Simulation summary

CaTi3Bi4 (space group Fmmm) by r2SCAN -> electric field gradient Vzz at Ca -0.34 ×10²¹ V/m², ηQ(Ca) 0.62, absolute value of eQV_zz/h at the calcium nucleus 0.334 MHz, highest Ca NQR frequency 0.069 MHz
Ba₅Sm₈Mn₄O₂₁ (space group #87) by r2SCAN+U (remark: 4f levels left out; 4f moments left out) -> slope of Eg versus pressure -32.5 meV/GPa, calculated derivative of the band gap with respect to ln V 3.88 eV, calculated V(∂Eg^dir/∂V) 3.89 eV, d ln M/d ln V 0.05, bulk modulus under hydrostatic loading 119 GPa
MgPTe₃ (space group #12) by r2SCAN+rVV10 -> modulus of elasticity in shear 14.4 GPa, modulus of elasticity in tension 35.7 GPa, Poisson coefficient 0.24, ρ_calc 4.77 g/cm^3, bulk modulus under hydrostatic loading 20.5 GPa, elastic anisotropy index Aᵁ 2.3
Sc₃Fe₂Sn₄ (space group #12) by r2SCAN -> per-atom electron population of the occupied Sc(3d) states 1.9, centre of gravity of the occupied Sc 3d states with respect to the Fermi energy -1.73 eV, per-atom electron population of the occupied Fe(3d) states 6.8, centre of gravity of the occupied Fe 3d states with respect to the Fermi energy -2.48 eV, per-atom electron population of the occupied Sn(5s) states 1.5, centre of gravity of the occupied Sn 5s states with respect to the Fermi energy -7.72 eV
Pd₁₂Cu₆Bi (space group #148) by r2SCAN -> N(EF) 0.62 per eV per atom
SrCe(AsO₄)₂ (space group #82) by HSE06 -> calculated E_gap 2.86 eV
Sr₂PdAg₃ (space group #25) by r2SCAN -> nearest-neighbour Pd–Ag distance 2.69 Å, shortest Ag–Ag bond length 2.72 Å, nearest-neighbour Sr–Pd distance 3.27 Å, nearest-neighbour Sr–Ag distance 3.29 Å
W₃As₄ (space group #12) by r2SCAN -> partial DOS of W 5d states at EF per eV and W atom 0.77, partial DOS of As 4s states at EF per eV and As atom 0.020, partial DOS of As 4p states at EF per eV and As atom 0.15
C₁₄H₁₉N (space group #2) by r2SCAN+rVV10 -> effective hole mass along a direction 9 degrees from the crystallographic b axis 5.0 m₀, hole effective mass at 9° from the normal to the ab plane 39 m₀
Sc₂Ni₇ (space group #194) by r2SCAN -> N(EF) 0.79 per eV per atom
SrCo2In9 (space group P6/mmm) by r2SCAN -> nearest-neighbour Co–In distance 2.51 Å, nearest-neighbour Sr–In distance 3.79 Å
Nb₂VSb (space group #40) by r2SCAN -> elastic tensor component C11 306 GPa, elastic tensor component C12 94.1 GPa, elastic tensor component C13 97.3 GPa, elastic tensor component C22 278 GPa, elastic tensor component C23 133 GPa, elastic tensor component C33 280 GPa